{"compound": "W4S3Se5", "space_group": "P3m1", "system": "-1% biaxial strain in the (0001) plane", "method": "PBE+D3(BJ)", "unit-cell edge length a [angstrom]": 3.199, "lattice parameter c [angstrom]": 25.16, "calculated density [g/cc]": 9.134, "nearest-neighbor distance averaged over all atoms [angstrom]": 2.467, "minimum first-shell distance around Se [angstrom]": 2.521, "largest Se–ligand distance in the first coordination shell [angstrom]": 2.530}
{"compound": "PtNi2", "space_group": "#10", "method": "DFT-PBEsol", "unit-cell edge length a [angstrom]": 4.398, "cell length b [angstrom]": 2.635, "lattice parameter c [angstrom]": 6.274, "calculated density [g/cc]": 14.28, "nearest-neighbor distance averaged over all atoms [angstrom]": 2.518, "β (conventional cell) [degrees]": 92.09}
{"compound": "TaNbN2", "space_group": "P-3m1", "system": "-2.4% biaxial strain in the (0001) plane", "method": "DFT-PBE", "unit-cell edge length a [angstrom]": 2.904, "lattice parameter c [angstrom]": 11.35, "calculated density [g/cc]": 12.10, "nearest-neighbor distance averaged over all atoms [angstrom]": 2.192, "minimum first-shell distance around Nb [angstrom]": 2.191, "largest Nb–ligand distance in the first coordination shell [angstrom]": 2.202}
{"compound": "Y3Rh2CoGa8", "space_group": "Immm", "method": "DFT-PBE", "unit-cell edge length a [angstrom]": 4.225, "cell length b [angstrom]": 9.641, "lattice parameter c [angstrom]": 12.41}